Calculated properties

Q: What does r²SCAN+rVV10 give for LaLuSe<sub>3</sub> (No. 63)?
A: The cell volume per atom is 26 Å³/atom.